[DFT-r2SCAN] O vacancy with added H and OH near the interface of amorphous SiO2 on amorphous InGaZnO4 (model 2), in the amorphous SiO2, 1.7 Å away from interface 1 (remark: one site in one model; includes a wider rearrangement of the stack; a lower structure may be missing; not checked against measurements): ΔE_pass vs. gas-phase H2 and O2 molecules, negative if exothermic, EF at the mid-gap of a-InGaZnO4 = -4.16 eV, passivation reaction energy (negative if exothermic) from H2O (Fermi level at mid-gap of amorphous InGaZnO4) = -1.67 eV
[HISS] regular Si-Si bond with added H and OH near the interface of SiO2 on Si(001) (model 2), 1.9 Å from interface 1 on the Si side (remark: one site in one model; a lower structure may be missing; not checked against measurements): passivation reaction energy (negative if exothermic) exchanging atoms with H2 molecules and O2 molecules (Fermi level at mid-gap of Si) = -3.57 eV, passivation reaction energy (negative if exothermic) from H2O (Fermi level at mid-gap of Si) = -0.82 eV
[DFT-HSE06] O vacancy with added H and OH near the interface of HfO2/SiO2 on Si0.75Ge0.25(001) strained to Si, a-SiO2 region, distance d = 0.1 Å from interface 1, SiO2 on the top Si0.75Ge0.25(001) face (remark: one site in one model; a lower structure may be missing; not checked against measurements): passivation reaction energy (negative if exothermic) exchanging atoms with H2 molecules and O2 molecules (Fermi level at mid-gap of Si0.75Ge0.25) = -3.30 eV, passivation reaction energy (negative if exothermic) from H2O (Fermi level at mid-gap of Si0.75Ge0.25) = -0.68 eV